Formula	Symmetry	System	Functional	Remark	Result
gas-phase dissociative ionization e⁻ + Rh(hfac)(C2H4) → Rh(C2H4) + hfac⁺ (rearranged) + 2 e⁻	-	hfac: hexafluoroacetylacetonato	ωB97M-V//ωB97X-D3(BJ)	not checked against measurements	0 K thermochemical threshold energy 13.68 eV
B in place of one Cu atom in the top plane of the Cu(110) surface	-	-	RPBE on rescaled rev-vdW-DF2 geometries	the same calculation in rev-vdW-DF2 missed its lab check on pure metals	B-on-Cu defect formation energy E_f (chemical potentials: gas-phase BH3 − 3/2 H2 for B, elemental solid for Cu) 0.28 eV
CoSi2	Fm-3m	Mg on Co's site, rich limits set by the pure elements or spontaneous vacancies, ignoring other compounds	PBEsol on r2SCAN geometries	not checked against measurements	E_sol(Mg), Co-rich, μ_Mg = E_bulk(Mg) 3.86 eV; E_sol(Mg), Si-rich, μ_Mg = E_bulk(Mg) 2.13 eV
gas-phase electron–RuCl3(NH2) collision process yielding the RuCl2(NH2)⁺ fragment ion, a neutral Cl atom and 2 free electrons	-	-	B2GP-PLYP-D3(BJ)//ωB97X-D3(BJ)	not checked against measurements; spin-contaminated	0 K thermochemical threshold energy 11.50 eV
the gas-phase dissociative ionization e⁻ + SiMe(NHMe) → SiMe + NHMe⁺ (rearranged) + 2 e⁻	-	-	CCSD(T)//ωB97X-D3(BJ)	not checked against measurements	0 K thermochemical threshold energy 10.28 eV
β-silicon nitride	-	Ti in an interstitial position, charge +2, spin 1, about S6 symmetry, nucleus: N with 3 Si at 1.70 to 1.73 Å, 4.47 Å from the atom with the most spin, mean of 6 alike	HSE06 hybrid DFT	-	nitrogen-14 hyperfine interaction tensor eigenvalue closest to zero 0.23 MHz; intermediate-magnitude principal value of the ¹⁴N hyperfine tensor 0.24 MHz; largest-magnitude principal value of the ¹⁴N hyperfine tensor 0.56 MHz; core-polarization contribution to the ¹⁴N isotropic hyperfine coupling constant -0.04 MHz
Br-covered Nb(110) (0.8 Br atoms per nm² on the terrace)	-	etch step *NbBr + *Br → NbBr2(g) (the Nb is an adatom, and takes Br from the terrace), 1.23 nm² cell	rev-vdW-DF2//r2SCAN+rVV10	not checked against measurements; its electronic state is in doubt; the open-shell product is less sure	maximum energy climb along the path through desorption, from any state to a later one 5.77 eV
gas-phase reaction RhCp(CO)(OH2) → RhCp(CO) + H2O	-	-	PBE0-D3(BJ)	not checked against measurements; a ground state's spin is unsure	bond dissociation enthalpy, ΔH_298 70.2 kJ/mol; ΔS of reaction at T = 298 K and p = 1 bar 136 J/(mol K)